Within DFT-r2SCAN, ordered ZnS0.2Se0.6Te0.2 (#160) is found to have a harmonic mean of the directional hole effective masses of 0.320 m_0.

Within r2SCAN+D3(BJ), KBaHgBi (F-43m) is found to have a harmonic mean of the directional hole effective masses of 0.404 m_0.

Within DFT-r2SCAN, a two-dimensional crystal of Sn2O3 (#148) (1-layer-thick film) is found to have a harmonic mean of the directional hole effective masses of 1.250 m_0.

Within DFT-PBEsol, LaAlO3 (#74) (remark: doubtful) is found to have a harmonic mean of the directional hole effective masses of 1.543 m_0.

Within rVV10, a two-dimensional crystal of ordered Sn0.5Ge0.5Se (#14) (2-layer-thick film) is found to have a harmonic mean of the directional hole effective masses of 0.251 m_0.

ordered Cu2Sn0.5Si0.5S3 (#8) was studied in HSE12 (remark: doubtful), where its harmonic mean of the directional hole effective masses equals 0.952 m_0.

KTl2AgH4 (#44) was studied in EV93, where its harmonic mean of the directional hole effective masses equals 0.584 m_0 and its optical transition energy (median) equals 3.932 eV.

Within DFT-r2SCAN, Rb2CdZn2O4 (#12) (remark: doubtful) is found to have a harmonic mean of the directional hole effective masses of 1.692 m_0.

Within r2SCAN+D3(BJ)-ATM, a sheet of HfZr4Se10 (C2/m) (2 layers) is found to have a harmonic mean of the directional hole effective masses of 0.206 m_0.

Within DFT (LDA), MgCdZnSeS2 (#5) is found to have a harmonic mean of the directional hole effective masses of 0.410 m_0 and an enthalpy of mixing ΔH_mix from the Imm2 end members MgCdZnS3 and MgCdZnSe3 of 1.241 meV/atom.

Sc2Ga3AlN6 (Cmmm) was studied in DFT-PBEsol, where its harmonic mean of the directional hole effective masses equals 0.365 m_0, its isotropic shear modulus μ (Hill approximation) equals 144.0 GPa, its VRH-averaged elastic modulus E equals 354.2 GPa, its isotropic Poisson ratio (VRH) equals 0.230 and its polycrystalline longitudinal sound velocity equals 8.493 km s⁻¹.

BaSrMgS2Br2 (#63) was studied in DFT-PBEsol (remark: doubtful), where its harmonic mean of the directional hole effective masses equals 0.759 m_0.

Within DFT (LDA), Hf2SnS5Se (Cm) (remark: doubtful) is found to have a harmonic mean of the directional hole effective masses of 0.522 m_0.

BaCaCdSb2 (#36) was studied in DFT-PBEsol (remark: doubtful: the gap is so narrow that the bands may be inverted), where its harmonic mean of the directional hole effective masses equals 0.184 m_0.

Within DFT-r2SCAN, ScAl5N6 (P31m) (remark: doubtful) is found to have a harmonic mean of the directional hole effective masses of 1.216 m_0.

Within AM05, Ca3Bi3As2PSe3 (#8) is found to have a harmonic mean of the directional hole effective masses of 0.377 m_0.

A sheet of SbSeO (C2) (1 layer) was studied in r2SCAN+D3(BJ), where its harmonic mean of the directional hole effective masses equals 0.285 m_0.

BeCd2ZnTe4 (#8) was studied in DFT-r2SCAN, where its harmonic mean of the directional hole effective masses equals 0.308 m_0.

MgP2 (#33) was studied in GLLB-SC, where its harmonic mean of the directional hole effective masses equals 0.973 m_0.

Within DFT (LDA), a two-dimensional crystal of BiTeCl (#186) (3-layer-thick film) is found to have a harmonic mean of the directional hole effective masses of 1.328 m_0.

Within DFT-PBEsol, TiPtO4 (#109) is found to have a harmonic mean of the directional hole effective masses of 1.371 m_0, an isotropic shear modulus μ (Hill approximation) of 80.86 GPa, a VRH-averaged elastic modulus E of 218.4 GPa, an elastic tensor component C11 of 460.1 GPa and an elastic tensor component C12 of 35.20 GPa.

Within DFT-PBEsol, CdBe2Se2S (#9) is found to have a harmonic mean of the directional hole effective masses of 0.420 m_0 and an enthalpy of mixing ΔH_mix from the Cc end members CdBe2S3 and CdBe2Se3 of 5.414 meV/atom.

Zn8S6TeSe (Pm) was studied in optB88-vdW, where its harmonic mean of the directional hole effective masses equals 0.316 m_0.

KTl2Br3 (#71) was studied in DFT (LDA), where its harmonic mean of the directional hole effective masses equals 0.689 m_0.

A sheet of CrTe2I (C2/m) (2 layers) was studied in r2SCAN+D3(BJ) (remark: doubtful), where its harmonic mean of the directional hole effective masses equals 1.457 m_0.

SiSe (Cmc21) was studied in r2SCAN+D4, where its harmonic mean of the directional hole effective masses equals 0.996 m_0.

orthorhombic SiP2 (#62) was studied in EV93 (remark: doubtful), where its harmonic mean of the directional hole effective masses equals 0.811 m_0.

ordered Rb0.25K0.75CO (#38) was studied in WC (remark: doubtful), where its harmonic mean of the directional hole effective masses equals 2.459 m_0.

Within BEEF-vdW, a sheet of W2S3Te (C2/m) (3 layers) is found to have a harmonic mean of the directional hole effective masses of 0.744 m_0.

Zn4SSeTe2 (Amm2) was studied in DFT-PBEsol, where its harmonic mean of the directional hole effective masses equals 0.206 m_0.

Within DFT (LDA), a sheet of ZrSn2S5Se (Cm) (2 layers) is found to have a harmonic mean of the directional hole effective masses of 0.252 m_0.

Be8Se5O3 (Cm) was studied in TASK, where its harmonic mean of the directional hole effective masses equals 0.555 m_0 and its optical transition energy (median) equals 8.828 eV.